Computed values

Sn on Hf's site next to Ti on Hf's site in monoclinic HfO2 in P21/c (charge +1, spin 1/2, about C1 symmetry, nucleus: Ti with 7 O at 1.89 to 2.24 Å, part of the defect, 2.06 Å from the atom with the most spin) was studied in PBEsol on HSE06 geometries (remark: transition-metal guests' couplings missed their lab check; much of the isotropic part may be the PAW potential's error; the orbital term is left out, and may be large), where its isotropic ⁴⁷Ti hyperfine coupling a equals 2.09 MHz.
Mg on Ti's site next to Mg on Ti's site in rutile TiO2 in P42/mnm (charge -1, spin 1/2, about C1 symmetry, nucleus: Ti with 6 O at 1.73 to 2.14 Å, 3.98 Å from the atom with the most spin) was studied in DD-PBE0 on HSE06 geometries (remark: this charge is never the stable one), where its isotropic ⁴⁷Ti hyperfine coupling a equals -1.04 MHz, its axial ⁴⁷Ti hyperfine coupling b (A∥ = a + 2b) equals -0.28 MHz, its quadrupole coupling eQVzz/h of ⁴⁷Ti equals -31.9 MHz and its net spin on the atom (in its Voronoi cell) equals 0.001 electrons.